Computed values

HSE06 run on Zr3Si2GeN8 (Cm, monoclinic), pressurized to 10 GPa finished: electron effective mass = 0.30 m₀